gaseous IrO2, name: iridium dioxide | binary-encounter-Bethe (BEB) theory on G0W0 levels//ωB97X-D3(BJ) (remark: not checked against measurements) | maximum total ionisation cross section by electron impact 8.47 Å² | position of the maximum in the electron ionisation cross-section 88 eV
Sb_Sn-doped Zn₂SnO₄ (P₄₁₂₂) at 12.5% site fraction, 1.5×10²¹ Sb/cm³, periodic array of neutral dopants, at the undoped r2SCAN lattice, no spin-orbit coupling | HSE06 on r²SCAN geometries (remark: this method missed its lab check) | calculated band gap change of the undoped host at the same electron concentration in a jellium background -0.165 eV | upward shift of the absorption onset energy (pristine host, same electron density, uniform neutralising background) 1.274 eV | optical effective mass of the undoped host with the same number of electrons added in a jellium background 0.440 m_e | unscreened plasma frequency of the undoped host with the same number of electrons in a jellium background 2.20 eV
HfZrO₄ (HZO) [Pc, no. 7], gallium–yttrium complex (GaHf–YHf), polar orthorhombic phase, Hf and Zr in alternate (001) planes, charge -1, spin 1/2, about C1 symmetry, nucleus: O with 1 Hf at 2.05 Å, 1 Ga at 2.10 Å, 1 Zr at 2.19 Å and 1 O at 2.33 Å, 2.33 Å from the atom with the most spin | DFT-HSE06 (remark: a lower, rearranged state exists) | site-projected net spin of p character (PAW sphere) 0.242 electrons
zinc blende gallium arsenide [F4̄3m, no. 216], silicon–tin complex (SiAs–SnGa), in its lowest form at each charge | DFT-r2SCAN | relaxation volume in charge state 0 9.8 Å3 | strain derivative of the formation energy in charge state 0 under tensile biaxial strain in the (001) plane -51 meV/% | dE_f/dε for uniaxial stress ∥ [110] (ε > 0 in tension, q = 0, min. over orientations) -26 meV/% | strain sensitivity of the defect formation energy under [110] uniaxial tensile stress, signed maximum over orientations (q = 0) -24 meV/%
cubic indium phosphide [F4̄3m, no. 216], magnesium–silicon complex (MgIn–SiIn), charge 0, Cs symmetry, atom: the defect's Si, with 4 P as neighbours | DFT-r2SCAN (remark: further local modes may be missing) | highest local vibrational mode (LVM) frequency with only this atom allowed to move 353 cm-1 | ν̃_E (intermediate-stiffness axis, all other atoms fixed) 337 cm-1 | lowest vibrational wavenumber from the single-atom partial Hessian (all other atoms frozen) 334 cm-1
bare AlN(10-10), surface Al atom (bonded to 3 N, and to N of the adsorbate; 0.1 Å above the adsorbate-free surface's top heavy atom; one of 3 alike) beside reacted W(NtBu)2(NMe2)2 (split into C10H24N3W (on Al and N) and C2H6N (on Al)), coverage 0.59 per nm² | r²SCAN on r²SCAN+rVV10 geometries (remark: other products may be lower) | ground-state partial charge on Al from Bader analysis 2.39 e | Bader charge on Al in the core-hole state, including the charge of the hole 2.66 e | initial-state ΔBE(Al 2p3/2) range across like atoms (max − min) 0.39 eV
the aqueous cleavage of the Nb-O bond of NbO(OH)2-ONbO(OH)2 (a cluster model of Nb2O5) by F⁻, 3 further explicit waters, etchant at 1 mol/L, a path on which the metal first binds the new group | r²SCAN-D4/SMD//B3LYP-D4 (remark: this method missed its lab check; no saddle was found, so a constrained structure stands in for it; includes the metal's uptake of water; the metal may hold too few waters; forms with a further bridge, which can be much lower, were left out) | ΔG of TS2 vs. separated reactants (Nb–O cleavage, 25 °C) -23.0 kJ mol⁻¹
CuAu-ordered GaAlAs₂, aluminum-site niobium (NbAl), an ordered alloy | DFT-HSE06 | q_min (lowest stable charge state) 0.00 e
a shorted capacitor of polar (Pca21) HfO2 (001) between Mo(110) electrodes, 8 cation planes thick, bcc Mo strained to fit the film, abrupt single-domain model, polarization counted from cubic fluorite, with 1/2 H added for each outermost cation at its top interface, at the top electrode | PBEsol on r²SCAN+rVV10 geometries (remark: the same calculation in r2SCAN+rVV10 missed its lab check; includes any change in the interface's bonding) | change in electron Schottky barrier height on polarization reversal (P away from minus toward the electrode) -0.42 eV
monoclinic hafnia [P2₁/c, no. 14], silicon–vacancy complex (SiHf–VO), on the O site with 3 Hf neighbours at a mean 2.08 Å, net spin 1 μB at charge -1 and 0 μB at charge -2 | DD-r²SCAN (remark: such values missed their lab check) | reorganisation energy λ for q = -1, starting at the q = -2 equilibrium geometry 0.85 eV | HR factor, q = -1, starting at the q = -2 geometry 24 | effective phonon energy at charge -1, -1/-2 configuration coordinate 28 meV | reorganisation energy λ for q = -2, starting at the q = -1 equilibrium geometry 0.77 eV | HR factor, q = -2, starting at the q = -1 geometry 22 | effective phonon energy at charge -2, -1/-2 configuration coordinate 26 meV
baddeleyite (zirconium dioxide), titanium–fluorine complex (Ti_Zr–Fᵢ), charge -2, spin 1/2, about C1 symmetry, nucleus: Ti with 7 O at 1.97 to 2.44 Å, part of the defect and with the most spin | r²SCAN on HSE06 geometries (remark: not checked against measurements) | nuclear quadrupole coupling constant C_Q of ⁴⁷Ti 33.2 MHz
Si (silicon) [P6₃/mmc, no. 194], hexagonal-diamond structure, in shear on (0001) along [2-1-10], other stresses relaxed | DFT-r2SCAN | bond length d of the most stretched Si–Si pair at a shear strain of 17.5% 2.401 Å | bond length d of the most stretched Si–Si pair at a shear strain of 21% 2.407 Å | bond length d of the most stretched Si–Si pair at a shear strain of 24.5% 2.411 Å | bond length d of the most stretched Si–Si pair at a shear strain of 28% 2.412 Å | bond length d of the most stretched Si–Si pair at a shear strain of 31.5% 2.407 Å
CNH₂ on η2-CuAl(001) with mixed Al/Cu termination (cell axes ordered b < c < a) | rev-vdW-DF2 (remark: this method missed its lab check) | reaction energy to form it from the gases CH₄, NH₃ and H₂ 2.01 eV
indium gallium oxide (amorphous, 2 In per 1 Ga), O atom (neighbours Ga at 1.82 Å (which has 4 O), Ga at 1.94 Å (5 O), In at 2.16 Å (6 O)), defect-free, quenched sample 5 | DFT-r2SCAN (remark: not checked against measurements; a learned potential made the glass) | initial-state O 1s core-level shift (CLS) from the mean O binding energy in the defect-free film -0.51 eV
bare Mo(110), Hf atom (bonded to 4 N) of intact adsorbed Hf(NEt2)4, coverage 0.65 per nm² | r²SCAN ΔSCF on r²SCAN+rVV10 geometries (remark: its lab check passed, but had no case like this; its calibration, in a metal, may not carry over; less sure for a transition metal in a compound) | Hf 4f7/2 core-level binding energy (CLBE, Fermi-level reference, aligned to one measured peak) 15.50 eV
hafnon (hafnium silicate), boron–silicon complex (BSi–SiHf), charge 0, spin 1/2, about C1 symmetry, nucleus: Si with 4 O at 1.59 to 1.66 Å, 3.13 Å from the atom with the most spin | DFT-HSE06 (remark: a lower, rearranged state exists; the isotropic part lacks core polarization) | eigenvalue of A(²⁹Si) closest to zero 5.97 MHz | intermediate-magnitude principal value of the ²⁹Si hyperfine tensor 7.05 MHz | largest-magnitude principal value of the ²⁹Si hyperfine tensor 8.93 MHz